compound & space group & system & theory & separation of the gallium–nitrogen neighbours most extended by the load when sheared to 0% strain [angstrom] & separation of the gallium–nitrogen neighbours most extended by the load when sheared to 1.4% strain [angstrom] & separation of the gallium–nitrogen neighbours most extended by the load when sheared to 3.5% strain [angstrom] & separation of the gallium–nitrogen neighbours most extended by the load when sheared to 7% strain [angstrom] & separation of the gallium–nitrogen neighbours most extended by the load when sheared to 10.5% strain [angstrom] & separation of the gallium–nitrogen neighbours most extended by the load when sheared to 14% strain [angstrom] \\
\hline
GaN & P6_3mc & wurtzite phase, under pure shear stress on the (11-22) plane in the [11-2-3] direction & r2SCAN & 1.949 & 1.952 & 1.958 & 1.967 & 1.977 & 1.988 \\